DFT results

| compound | case | theory | remark | A_iso(⁸⁹Y) [MHz] | ⁸⁹Y uniaxial hyperfine constant (A∥ − a_iso)/2 [MHz] |
|---|---|---|---|---|---|
| C-type Y₂O₃ | complex formed by a N-for-O substitution and a N-for-O substitution, charge +1, spin 1/2, about C2 symmetry, nucleus: Y with 4 O at 2.25 Å and 2 N at 2.27 Å, 2.27 Å from the atom with the most spin | r2SCAN on HSE06 geometries | the isotropic part lacks core polarization | 5.93 | -0.18 |